Computed values

We ran r²SCAN+U on the (001) CaGe₂VO₇ surface [C2] (O termination above Ge and, on the other side, O termination above O and CaV) and found that its average surface formation energy is 1.10 J/m2 and its mean tensile surface stress τ (in-plane average) is 1.6 N/m. We ran r²SCAN+U on the (001) Mg₇NiO₈ surface [P4/mmm] (MgNiO₂ termination above Mg₂O₂ and, on the other side, Mg₂O₂ termination above Mg₂O₂ and Mg₂O₂) and found that its average surface formation energy is 1.14 J/m2, its occupied surface-state level above the bulk VBM is 0.20 eV, its offset of the empty surface band minimum below the bulk CBM is 0.59 eV and its mean tensile surface stress τ (in-plane average) is 3.5 N/m. When the (02-21) surface of CrGa [R-3m] (ending in Cr over Ga and, on the other side, ending in Ga over 2 Cr) is calculated with r2SCAN, the average surface formation energy is 1.46 J/m2 and the mean tensile surface stress τ (in-plane average) is 0.9 N/m. When the (01-12) shandite-type Rh₃In₂S₂ surface (S termination above 2 Rh and, on the other side, RhIn₂ termination above S) is calculated with r2SCAN, the average surface formation energy is 1.04 J/m2 and the mean tensile surface stress τ (in-plane average) is 0.2 N/m. When the (0001) surface of EuC6 [P63/mmc] (ending in 6 C over Eu and, on the other side, ending in Eu over 6 C) is calculated with r2SCAN, the average surface formation energy is 0.45 J/m2 and the mean tensile surface stress τ (in-plane average) is 1.8 N/m. We ran r2SCAN on the (10-1) V₂CuAl surface [P2₁/m] (a half-occupied layer of Al termination above Cu and, on the other side, a half-occupied layer of Al termination above V) and found that its average surface formation energy is 2.39 J/m2 and its mean tensile surface stress τ (in-plane average) is 1.9 N/m. When the (011) surface of CaLaPtCu [Amm2] (ending in half a plane of La over Ca and, on the other side, ending in half a plane of La over Cu) is calculated with r2SCAN, the average surface formation energy is 1.03 J/m2 and the mean tensile surface stress τ (in-plane average) is 0.8 N/m. We ran r2SCAN on the (0001) ZnWN₂ surface [P6₃mc] (N termination above W and, on the other side, Zn termination above N) and found that its average surface formation energy is 1.99 J/m2 and its mean tensile surface stress τ (in-plane average) is -0.3 N/m. We ran r2SCAN on the (011) surface of Ba2F5 [Ibam] (ending in half a plane of F over Ba) and found that its average surface formation energy is 0.49 J/m2 and its mean tensile surface stress τ (in-plane average) is 0.6 N/m. We ran r2SCAN on the (10-12) SmAuSn surface [P6₃mc] (a half-occupied layer of Au termination above Sn) and found that its average surface formation energy is 1.08 J/m2 and its mean tensile surface stress τ (in-plane average) is 0.8 N/m. When the (100) surface of La5Pd2O12 [C2/m] (ending in LaPd2O4 over 4 O and, on the other side, ending in 4 O over 2 La) is calculated with r2SCAN, the average surface formation energy is 1.23 J/m2 and the mean tensile surface stress τ (in-plane average) is 0.6 N/m. When the (010) Mo₃Cr₂MnB₄ surface [Amm2] (a half-occupied layer of B termination above Mo and, on the other side, a half-occupied layer of B termination above MoMnB₂) is calculated with r2SCAN, the average surface formation energy is 3.31 J/m2 and the mean tensile surface stress τ (in-plane average) is 2.6 N/m. We ran r2SCAN on the (101) In₄GeS₃ surface [I4/mmm] (InS termination above InGe and, on the other side, InS termination above InS and InGe) and found that its average surface formation energy is 0.45 J/m2 and its mean tensile surface stress τ (in-plane average) is 0.6 N/m. We ran r2SCAN on the (110) Tb₄FeGa₁₂ surface [Im-3m] (Tb₂Ga₂ termination above 2 Ga and, on the other side, 2 Ga termination above 2 Ga and Tb₂FeGa₂) and found that its average surface formation energy is 1.30 J/m2 and its mean tensile surface stress τ (in-plane average) is 0.7 N/m. When the (10-10) TiNiGa surface [P-62m] (TiNiGa termination above Ga and, on the other side, Ga termination above Ni) is calculated with r2SCAN, the average surface formation energy is 2.19 J/m2 and the mean tensile surface stress τ (in-plane average) is 2.0 N/m. We ran r2SCAN on the (101) anti-Ruddlesden–Popper Ca₄As₂O surface (CaO termination above Ca and, on the other side, Ca termination above As) and found that its average surface formation energy is 0.82 J/m2 and its mean tensile surface stress τ (in-plane average) is 0.3 N/m. We ran r2SCAN on the (100) CuMg₃O₄ surface [Pm-3m] (Mg₂O₂ termination above CuMgO₂ and, on the other side, CuMgO₂ termination above Mg₂O₂) and found that its average surface formation energy is 0.98 J/m2 and its mean tensile surface stress τ (in-plane average) is 4.2 N/m. We ran r2SCAN on the (111) HfTaCr₄ surface [F-43m] (Ta termination above Cr and, on the other side, 3 Cr termination above Hf) and found that its average surface formation energy is 3.59 J/m2 and its mean tensile surface stress τ (in-plane average) is 1.5 N/m. When the (101) V₃Au₂ surface [I4/mmm] (a half-occupied layer of Au termination above V) is calculated with r2SCAN, the average surface formation energy is 1.87 J/m2 and the mean tensile surface stress τ (in-plane average) is 1.5 N/m. When the (100) ordered BeTe₀.₇₅Se₀.₂₅ surface [P-4m2] (Be₂TeSe termination above Be₂Te₂ and, on the other side, Be₂Te₂ termination above Be₂TeSe) is calculated with r2SCAN, the average surface formation energy is 0.43 J/m2, the offset of the empty surface band minimum below the bulk CBM is 0.22 eV and the mean tensile surface stress τ (in-plane average) is 0.3 N/m. When the (010) CePdIn₄ surface [Cmcm] (2 In termination above In and, on the other side, In termination above Ce) is calculated with r2SCAN, the average surface formation energy is 0.92 J/m2 and the mean tensile surface stress τ (in-plane average) is 0.7 N/m. We ran r2SCAN on the (0001) ZrOs₂ surface [P6₃/mmc] (a half-occupied layer of Zr termination above Os and, on the other side, a half-occupied layer of Zr termination above 3 Os) and found that its average surface formation energy is 2.96 J/m2 and its mean tensile surface stress τ (in-plane average) is 3.6 N/m. We ran r2SCAN on the (11-1) Cu₂MgSiTeSe₃ surface [Cm] (a half-occupied layer of Mg termination above Se) and found that its average surface formation energy is 0.45 J/m2 and its mean tensile surface stress τ (in-plane average) is 0.1 N/m. We ran r2SCAN on the (001) MgZr₂Ti surface [P4/mmm] (Zr termination above Ti and, on the other side, Mg termination above Zr) and found that its average surface formation energy is 1.26 J/m2 and its mean tensile surface stress τ (in-plane average) is -0.3 N/m.